We ran r2SCAN shifted to the HSE06 gap on CaBi₄Ti₄O₁₅ (Cmc2₁) and found that its photon energy at which the direct absorption coefficient reaches 1 μm⁻¹ is 4.19 eV, its computed onset–gap separation (E_onset − E_gap) is 0.24 eV, its photon energy at which the direct absorption coefficient reaches 10 μm⁻¹ is 4.45 eV, its direct optical absorption coefficient α at λ = 589 nm is 0.00 per μm and its limiting efficiency of a 0.5-micrometre-thick solar cell based on the direct absorption spectrum is 0.0 %. When Ba₂AgIn (P2₁/m) is calculated with r2SCAN, the absorptive part of the interband relative permittivity at 0.5 eV is 48, the absorptive part of the interband relative permittivity at 0.75 eV is 43, the absorptive part of the interband relative permittivity at 1 eV is 24, the absorptive part of the interband relative permittivity at 1.25 eV is 22, the absorptive part of the interband relative permittivity at 1.5 eV is 17 and the absorptive part of the interband relative permittivity at 2 eV is 11. When Tl2MgMnO6 (R3) is calculated with r2SCAN shifted to the HSE06 gap, the index of refraction at 589 nm for light polarized perpendicular to the c-axis is 2.71 and the refractive index n in the crystallographic c direction at λ = 589 nm is 2.52. We ran r2SCAN on Na₆CdF₁₂ (R3̄) and found that its ρλ along the worst axis is 135 ×10⁻¹⁶ Ω m² and its spin polarization P of the electric current is -100 %.